Task: estimate the PBE0@PBE result for the (1 0 0) face of LiSbF₂Br₂ (Pmn2₁) (7.8-Å-thick slab).
Answer: ionization potential (IP) 7.73 eV

Q: What does PBEsol give for the (1 1 1) face of Cs₂SeBr₆ (cesium hexabromoselenate) (Fm-3m) (6.2-Å-thick slab)?
A: The ionization potential (IP) is 6.23 eV.

Q: What does r2SCAN give for the (110) surface of SrCaOsH6 (F-43m) (10.4 Å film)?
A: The ionization potential (IP) is 4.05 eV.

Q: What does optB88-vdW give for the (0 0 1) face of diamond cubic silicon (17.8 Å thick hydrogen-passivated film)?
A: The ionization potential (IP) is 5.07 eV.